Relaxed structures from a DFT study of the gas-phase protolysis Si(CH3)3(N(CH3)2) + HBr → SiBr(CH3)3 + HN(CH3)2

They can include metastable forms and fragments. Learned potentials proposed many of the starting structures.

An intermediate (1 Br, 5 C, 16 H, 1 N and 1 Si atoms, singlet), relaxed in ωB97X-D3(BJ):
24
pbc="F F F"
C -1.255 -1.074 -1.307
H -0.526 -1.256 -2.11
H -1.924 -1.941 -1.21
H -1.865 -0.194 -1.547
N -0.563 -0.851 -0.021
C 0.164 -2.055 0.432
H 0.575 -1.873 1.432
H 0.975 -2.3 -0.269
H -0.539 -2.897 0.495
Si 0.407 0.713 0.069
C -0.778 2.067 -0.371
H -1.693 1.961 0.235
H -1.047 2.076 -1.438
H -0.32 3.04 -0.133
C 1.002 0.836 1.82
H 0.152 0.683 2.504
H 1.407 1.846 1.994
H 1.795 0.112 2.058
C 1.799 0.541 -1.158
H 2.41 1.459 -1.137
H 1.434 0.414 -2.189
H 2.466 -0.301 -0.916
Br -2.717 -0.322 2.041
H -1.359 -0.684 0.723
